La₃Te₂I₅ (space group P2₁/m); r²SCAN+D4 (remark: the crystal is unstable); energy to give off solid I: 1.68 eV per atom
CuNi(CN)₄ (space group Cmmm); DFT-r2SCAN; largest atomic moment: 0.70 μB; magnetisation: 0.00 T; lead of parallel spins over the best other order: -2 meV per magnetic atom